Computed values

compound; system; method; remark; Co impurity moment [μ_B]
Σ7(321)[-111] symmetric tilt GB of CsCl-type NiAl with Co replacing Al; areal solute density 3.26 atoms/nm²; DFT-LDA; -; 0.94
Co-doped Σ3 (111)[1-10] coherent twin grain boundary of fcc Rh; dopant on Rh site, 5.33 dopant atoms/nm²; GGA-PBEsol; -; 1.72
cobalt at a Σ3 (112)[1-10] symmetrical tilt grain boundary in face-centered cubic iridium; dopant on Ir site, 5.52 dopant atoms/nm²; DFT-LDA; -; 1.27
cobalt at a Σ3 (112)[1-10] symmetrical tilt grain boundary in face-centered cubic copper; dopant on Cu site, 6.39 dopant atoms/nm²; GGA-PBEsol; the solute's site lies off the boundary plane; 1.46